Computed values

Task: estimate the r2SCAN result for PbSrRu2O6 in P4mm.
Answer: mean density of states in a window of roughly ±0.2 eV centred on E_F 0.258 states/eV per atom, spin polarization P close to the Fermi level -65.56 % and highest spin magnetic moment among all atomic sites 1.172 μ_B

Q: What does Stillinger-Weber (force field) give for zinc blende ZnS in F-43m (+2% biaxial strain in the (001) plane)?
A: The strain energy E_s is 4.018 meV atom⁻¹ and the average in-plane stress (σ_xx + σ_yy)/2 (tensile > 0) is 1.651 GPa.

Task: estimate the PBEsol result for MoSn2 in P6222.
Answer: density 9.669 g/cm3, mean distance to the closest neighbouring atom 2.878 Å, lattice constant a 5.177 Å, c lattice constant 7.402 Å and average distance from the Sn site to its 10 nearest neighbors 2.948 Å

Task: estimate the PET-OMAD-S (machine-learned potential) result for In3Ga2AlSb6 in C222.
Answer: polycrystalline shear modulus in the Voigt-Reuss-Hill approximation 23.21 GPa, VRH Young's modulus 59.12 GPa, polycrystalline Poisson's ratio ν (Hill average) 0.273, calculated Vickers hardness (empirical relation) 3.505 GPa, longitudinal acoustic velocity (polycrystalline average) 3.699 km s⁻¹ and aggregate shear-wave velocity V_S 2.066 km s⁻¹

Q: What does PBEsol give for Ti3VO8 in C2/m (uniaxially strained by +1.5% along [010])?
A: The magnetic moment per atom is 0.1 μB/atom.

Q: What does PBE give for Ga2AlNAs2 in P3m1?
A: The enthalpy of formation is -0.2 eV atom⁻¹.

Task: estimate the PBE result for Zn2Ag2AlAs in P4mm (remark: doubtful: it includes the strain energy of another functional's geometry).
Answer: enthalpy of formation 0.1 eV atom⁻¹

Task: estimate the PBE result for TaNbCo6 in P4/mmm (+1.8% shear strain between [110] and [001]).
Answer: theoretical band gap 0.0 eV

Q: What does RPBE give for PtPdSi4 in R-3m (+1.5% shear strain between [1-100] and [0001])?
A: The mean density of states in a window of roughly ±0.2 eV centred on E_F is 0.452 states/eV per atom.

Task: estimate the WC result for ordered Ga0.5Al0.5Sb in P-4m2.
Answer: electron band mass 0.11 mₑ

Q: What does r2SCAN give for HfTi7Si8 in Pm?
A: The cell volume per atom is 15 Å^3/atom.

Task: estimate the LDA result for Sr2RuNbO6 in P4/mmm (at 4.5 gigapascals) (remark: doubtful).
Answer: magnetic moment per atom 0.1 μB/atom

Task: estimate the MACE-MPA-0 (machine-learned potential) result for AuAlOSe in P4/nmm (remark: without LO-TO splitting).
Answer: maximum zone-center phonon frequency (no LO-TO splitting) 494 1/cm

Q: What does r2SCAN give for VSiC2 in P3m1?
A: The enthalpy of formation is -0.1 eV atom⁻¹.

Task: estimate the SevenNet-l3i5+D3(BJ) (machine-learned potential) result for Al3P2As in P3m1 (uniaxially strained by +0.5% along [0001]).
Answer: cell volume per atom 21 Å^3/atom

Q: What does PBEsol give for Mo3Ni in Pm-3m?
A: The elastic modulus C44 is 147.7 GPa, the polycrystalline Poisson's ratio ν (Hill average) is 0.352, the longitudinal acoustic velocity (polycrystalline average) is 6.074 km s⁻¹, the aggregate shear-wave velocity V_S is 2.901 km s⁻¹ and the θ_D from elastic constants is 402.4 K.

Q: What does PBE+U give for CsBa2V3O10 in P4/mmm?
A: The lattice constant a is 3.801 Å and the c lattice constant is 16.05 Å.

Q: What does MS2 give for ordered LiTa0.5Nb0.5O3 in P4/m (at 10 gigapascals)?
A: The electron band mass is 0.47 mₑ.

Task: estimate the GFN1-xTB (tight binding) result for In4AlGa3N7As in Pm.
Answer: cell volume per atom 16 Å^3/atom

Q: What does GLLB-SC give for SnZnO2 in P4mm (at 3 gigapascals)?
A: The theoretical band gap is 2.1 eV.

Q: What does PBE give for cubic perovskite potassium niobate?
A: The lowest zone-center optical phonon frequency (negative if imaginary) is -235.3 1/cm.

Q: What does r2SCAN give for In4GeO8 in C2/m?
A: The cell volume per atom is 13 Å^3/atom.

Task: estimate the PBE+D3(BJ) result for ordered In1.5Al1.5As1.5Sb0.5Bi in Cm (remark: doubtful: it includes the strain energy of another functional's geometry).
Answer: enthalpy of formation 0.0 eV atom⁻¹

Task: estimate the PBE result for TiVW2 in P2/m.
Answer: average distance from the Ti site to its 14 nearest neighbors 2.906 Å